Computed values

DFT (r2SCAN) predicts that a (100)-oriented LaNiCuAl<sub>2</sub> surface (P4/nmm, no. 129) (film thickness 4.2 Å) has a mean distance to the nearest neighbour of 2.464 Å, a distance between the film's outermost nuclei of 3.085 Å and a shortest distance between two atoms of 2.348 Å. DFT (r2SCAN) gives a (100)-oriented FePt<sub>2</sub>Ni surface (I-4m2, no. 119) (film thickness 9.3 Å) a mean distance to the nearest neighbour of 2.564 Å, a distance between the film's outermost nuclei of 7.500 Å and a shortest distance between two atoms of 2.499 Å. DFT (r2SCAN) gives a (10-10)-oriented Nb<sub>6</sub>C<sub>5</sub>N surface (P-31m, no. 162) (film thickness 4.6 Å) a mean distance to the nearest neighbour of 2.064 Å, a distance between the film's outermost nuclei of 3.047 Å and a shortest distance between two atoms of 2.024 Å. DFT (r2SCAN) predicts that a (110)-oriented Nb<sub>2</sub>W<sub>6</sub>Mo<sub>3</sub> surface (C2/m, no. 12) (film thickness 8.8 Å) has a mean distance to the nearest neighbour of 2.660 Å, a distance between the film's outermost nuclei of 8.255 Å and a shortest distance between two atoms of 2.614 Å. DFT (r2SCAN) predicts that a (11-20)-oriented La<sub>2</sub>Zr<sub>3</sub>Zn<sub>2</sub> surface (R3m, no. 160) (film thickness 5.1 Å) has a mean distance to the nearest neighbour of 2.898 Å, a distance between the film's outermost nuclei of 3.372 Å and a shortest distance between two atoms of 2.768 Å. DFT (r2SCAN) gives a (010)-oriented Rh<sub>3</sub>Zn<sub>2</sub>Al surface (Cmmm, no. 65) (film thickness 12.6 Å) a mean distance to the nearest neighbour of 2.556 Å, a distance between the film's outermost nuclei of 10.66 Å and a shortest distance between two atoms of 2.544 Å. DFT (PBEsol) gives a thin (001)-oriented layer of PtCu<sub>2</sub> (roughly 11 Å in thickness, outermost Cu sites occupied by Ni) a mean distance to the nearest neighbour of 2.554 Å, a height between the outermost atoms of 9.155 Å and a distance from a replaced site to the nearest atom of the rest of the film of 2.521 Å. DFT (PBEsol) predicts that a (101)-oriented Ti<sub>4</sub>VBi<sub>2</sub> surface (I4/mcm, no. 140) (film thickness 11.4 Å) has a mean distance to the nearest neighbour of 2.586 Å, a distance between the film's outermost nuclei of 10.18 Å and a shortest distance between two atoms of 2.288 Å. DFT (PBEsol) predicts that a (110)-oriented Mn<sub>4</sub>Fe<sub>2</sub>PtNi<sub>3</sub> surface (P4mm, no. 99) (film thickness 4.0 Å) has a mean distance to the nearest neighbour of 2.425 Å, a distance between the film's outermost nuclei of 3.401 Å and a shortest distance between two atoms of 2.336 Å. DFT (r2SCAN) predicts that the (110) surface of LiTl (Pm-3m) (16.9 Å film) has a mean distance to the nearest neighbour of 2.956 Å, a distance between the film's outermost nuclei of 14.81 Å and a shortest distance between two atoms of 2.914 Å. hybrid DFT (HSE06) gives the (100) surface of NaAgIn2Te4 (I-42m) (6.4 Å film) a mean distance to the nearest neighbour of 2.731 Å, a distance between the film's outermost nuclei of 7.069 Å and a shortest distance between two atoms of 2.612 Å. DFT (r2SCAN) predicts that a (101)-oriented Hf<sub>5</sub>Ru<sub>4</sub>Ni surface (P4/mmm, no. 123) (film thickness 12.5 Å) has a mean distance to the nearest neighbour of 2.648 Å, a distance between the film's outermost nuclei of 11.66 Å and a shortest distance between two atoms of 2.483 Å. DFT (r2SCAN) gives a (100)-oriented Nb<sub>6</sub>PtGa surface (I4/mmm, no. 139) (film thickness 11.9 Å) a mean distance to the nearest neighbour of 2.744 Å, a distance between the film's outermost nuclei of 10.28 Å and a shortest distance between two atoms of 2.695 Å. DFT (r2SCAN) gives the (110) surface of WAg (Cmme) (10.3 Å film) a mean distance to the nearest neighbour of 2.636 Å, a distance between the film's outermost nuclei of 8.843 Å and a shortest distance between two atoms of 2.498 Å. DFT (r2SCAN) predicts that the (001) surface of Y5AsSb4 (I4/mmm) (15.1 Å film) has a mean distance to the nearest neighbour of 2.995 Å, a distance between the film's outermost nuclei of 12.39 Å and a shortest distance between two atoms of 2.932 Å. DFT (PBEsol) gives a (110) film of Ta2WCu (about 9 Å thick, with Pt for the outermost Cu) a mean distance to the nearest neighbour of 2.675 Å, a height between the outermost atoms of 6.835 Å and a distance from a replaced site to the nearest atom of the rest of the film of 2.665 Å. hybrid DFT (HSE06) gives a (11-20)-oriented Hf<sub>2</sub>CN<sub>4</sub> surface (P-3m1, no. 164) (film thickness 3.5 Å) a mean distance to the nearest neighbour of 1.658 Å, a distance between the film's outermost nuclei of 2.010 Å and a shortest distance between two atoms of 1.229 Å. DFT (r2SCAN) gives a (010)-oriented In<sub>5</sub>N<sub>2</sub>P<sub>3</sub> surface (Cm, no. 8) (film thickness 3.9 Å) a mean distance to the nearest neighbour of 2.197 Å, a distance between the film's outermost nuclei of 3.264 Å and a shortest distance between two atoms of 2.059 Å. DFT (r2SCAN) gives a (10-10)-oriented Y<sub>3</sub>IrNi<sub>2</sub>Al<sub>3</sub> surface (P-62m, no. 189) (film thickness 18.1 Å) a mean distance to the nearest neighbour of 2.670 Å, a distance between the film's outermost nuclei of 16.98 Å and a shortest distance between two atoms of 2.527 Å. DFT (r2SCAN) predicts that a (100)-oriented Hg<sub>2</sub>ZnO<sub>3</sub> surface (Cmc2<sub>1</sub>, no. 36) (film thickness 15.8 Å) has a mean distance to the nearest neighbour of 2.020 Å, a distance between the film's outermost nuclei of 13.79 Å and a shortest distance between two atoms of 1.908 Å. DFT (r2SCAN) predicts that a (010)-oriented Ti<sub>4</sub>Mo surface (P2<sub>1</sub>/m, no. 11) (film thickness 4.4 Å) has a mean distance to the nearest neighbour of 2.489 Å, a distance between the film's outermost nuclei of 2.570 Å and a shortest distance between two atoms of 2.457 Å. hybrid DFT (HSE06) gives a (10-10)-oriented surface of KCrS<sub>2</sub> (potassium chromium disulfide) (P-3m1, no. 164) (film thickness 6.2 Å) a mean distance to the nearest neighbour of 2.521 Å, a distance between the film's outermost nuclei of 5.003 Å and a shortest distance between two atoms of 2.338 Å. DFT (PBEsol) predicts that the (0001) surface of VSn2 (P6222) (7.3 Å film) has a mean distance to the nearest neighbour of 2.817 Å, a distance between the film's outermost nuclei of 5.165 Å and a shortest distance between two atoms of 2.721 Å. DFT (r2SCAN) gives a (11-20)-oriented surface of kotulskite (palladium monotelluride) (P6<sub>3</sub>/mmc, no. 194) (film thickness 8.3 Å) a mean distance to the nearest neighbour of 2.692 Å, a distance between the film's outermost nuclei of 6.300 Å and a shortest distance between two atoms of 2.667 Å.